InGaZnO4 (amorphous, low density, 4.75 g/cm³), O atom (bonded to 2 In and 2 Zn; 3.79 Å from the defect) at an O vacancy holding two H (charge +2; as one H on metal and a hydroxyl; the missing O was bonded to 2 In, 1 Ga and 1 Zn; nearest metals Zn at 2.0 Å, Ga at 2.1 Å, In at 2.6 Å, In at 2.7 Å and Ga at 3.3 Å)
functional: r²SCAN
remark: such values missed their lab check; a learned potential made the glass
quadrupole coupling C_Q of ¹⁷O: 2.64 MHz
field-gradient asymmetry η: 0.46

amorphous In-Ga-Zn-O (In:Ga:Zn = 3:1:1), O atom (bonded to 1 In and 3 Zn; 3.70 Å from the defect) at an O vacancy holding two H (charge 0; as two H on metals; the missing O was bonded to 2 In and 2 Zn; nearest metals Zn at 1.9 Å, In at 2.2 Å, Zn at 2.5 Å, In at 2.5 Å and Zn at 3.0 Å)
functional: HSE06 on r²SCAN geometries
remark: such values missed their lab check; a learned potential made the glass
quadrupole coupling C_Q of ¹⁷O: 1.17 MHz

amorphous In-Ga-Zn-O (In:Ga:Zn = 3:2:1), O atom (bonded to 2 In and 1 Ga; 3.80 Å from the defect) at interstitial H (charge -1; as a hydroxyl; nearest metals Zn at 2.5 Å, Ga at 2.5 Å, In at 2.7 Å, In at 2.8 Å and Ga at 3.0 Å)
functional: HSE06 on r²SCAN geometries
remark: such values missed their lab check; a learned potential made the glass; metals trap two of the electrons, and in HSE06 such forms are almost never as stable as charge +1
quadrupole coupling C_Q of ¹⁷O: 5.54 MHz

amorphous In-Ga-Zn-O (In:Ga:Zn = 1:1:2), O atom (bonded to 1 In, 1 Ga and 1 Zn; 3.31 Å from the defect) at an O vacancy holding one H (charge +1; as H on metal; the missing O was bonded to 1 Ga and 2 Zn; nearest metals Zn at 1.7 Å, Zn at 1.8 Å, Ga at 2.6 Å, Zn at 3.1 Å and Ga at 3.2 Å)
functional: HSE06 on r²SCAN geometries
remark: such values missed their lab check; a learned potential made the glass
quadrupole coupling C_Q of ¹⁷O: 6.22 MHz

amorphous In-Ga-Zn-O (In:Ga:Zn = 10:1:1), O atom (bonded to 3 In; 3.29 Å from the defect) at an O vacancy (charge +2; the missing O was bonded to 4 In; nearest metals In at 2.1 Å, In at 2.3 Å, In at 2.7 Å, In at 2.9 Å and In at 3.2 Å)
functional: HSE06 on r²SCAN geometries
remark: such values missed their lab check; a learned potential made the glass
quadrupole coupling C_Q of ¹⁷O: 4.52 MHz

amorphous In-Ga-Zn-O (In:Ga:Zn = 1:3:2), O atom (bonded to 2 In, 1 Ga and 1 Zn; 3.92 Å from the defect) at an O vacancy holding one H (charge +1; as H on metal; the missing O was bonded to 1 In and 2 Ga; nearest metals Ga at 1.9 Å, Ga at 1.9 Å, In at 2.7 Å, Zn at 3.4 Å and In at 3.5 Å)
functional: r²SCAN
remark: such values missed their lab check; a learned potential made the glass
quadrupole coupling C_Q of ¹⁷O: -2.58 MHz
field-gradient asymmetry η: 0.54

amorphous In-Ga-Zn-O (In:Ga:Zn = 2:1:1), O atom (bonded to 3 In and 1 Ga at 1.89 to 2.45 Å), defect-free, quenched sample 6
functional: HSE06 on r²SCAN geometries
remark: such values missed their lab check; a learned potential made the glass
quadrupole coupling C_Q of ¹⁷O: 2.77 MHz

amorphous In-Ga-Zn-O (In:Ga:Zn = 1:1:4), O atom (bonded to 1 In and 3 Zn; 3.26 Å from the defect) at an O vacancy (charge 0; the missing O was bonded to 1 In, 1 Ga and 1 Zn; nearest metals Ga at 1.4 Å, Zn at 1.5 Å, In at 2.8 Å, Ga at 3.3 Å and Zn at 3.5 Å)
functional: HSE06 on r²SCAN geometries
remark: such values missed their lab check; a learned potential made the glass
quadrupole coupling C_Q of ¹⁷O: -2.91 MHz

amorphous In-Zn-O with In:Zn = 5:1, O atom (bonded to 4 In at 2.09 to 2.36 Å), defect-free, quenched sample 1
functional: HSE06 on r²SCAN geometries
remark: such values missed their lab check; a learned potential made the glass
quadrupole coupling C_Q of ¹⁷O: 2.23 MHz

amorphous In-Ga-Zn-O (In:Ga:Zn = 3:1:2), O atom (bonded to 1 In and 3 Zn; 3.23 Å from the defect) at an O vacancy holding one H (charge -1; as H on metal; the missing O was bonded to 2 In and 2 Zn; nearest metals In at 1.3 Å, In at 1.7 Å, In at 2.8 Å, Zn at 3.8 Å and Ga at 3.8 Å)
functional: HSE06 on r²SCAN geometries
remark: such values missed their lab check; a learned potential made the glass; metals trap two of the electrons, and in HSE06 such forms are almost never as stable as charge +1
quadrupole coupling C_Q of ¹⁷O: -2.70 MHz

amorphous In-Ga-Zn-O (In:Ga:Zn = 1:4:1), O atom (bonded to 2 In and 1 Ga; to 2 In and 2 Ga without the defect; 2.41 Å from the defect) at an O vacancy holding one H (charge +1; as H on metal; the missing O was bonded to 1 In and 2 Ga; nearest metals Ga at 1.7 Å, Ga at 1.9 Å, In at 2.2 Å, Ga at 3.4 Å and In at 3.4 Å)
functional: r²SCAN
remark: such values missed their lab check; a learned potential made the glass
quadrupole coupling C_Q of ¹⁷O: 4.56 MHz
field-gradient asymmetry η: 0.35